Calculated properties

* reaction Si(OH)3(CH3) + H3PO4 → CH4 + Si(OH)3(OP(O)(OH)2) in water, undissociated molecules at 1 mol/L in pure water, no explicit solvent: DLPNO-CCSD(T)/CBS//B3LYP-D4 plus ωB97M-V/SMD solvation (remark: checked against only a few measurements) G(products) − G(reactants) at 25 °C -94.4 kJ mol⁻¹
* HF + Si(OH)3(OSiH3) → SiH3(OH) + SiF(OH)3 (in water), undissociated molecules at 1 mol/L in pure water, no explicit solvent: r2SCAN-D4/SMD//B3LYP-D4 (remark: checked against only a few measurements; the continuum hydrates HF too weakly) G(products) − G(reactants) at 25 °C -32.4 kJ mol⁻¹
* reaction SiF3(NHSiH3) + H3PO4 → SiH3(NH2) + SiF3(OP(O)(OH)2) in water, undissociated molecules at 1 mol/L in pure water, no explicit solvent: LC-ωPBE-D3(BJ)/SMD//B3LYP-D4 (remark: checked against only a few measurements) G(products) − G(reactants) at 25 °C -3.5 kJ mol⁻¹
* process H2O2 + Ge(OH)3(OGeF(OH)2) → GeF(OH)2(OOH) + Ge(OH)4 in the aqueous phase, undissociated molecules at 1 mol/L in pure water, no explicit solvent: PBE0-D3(BJ)/SMD//B3LYP-D4 (remark: checked against only a few measurements) G(products) − G(reactants) at 25 °C 19.3 kJ mol⁻¹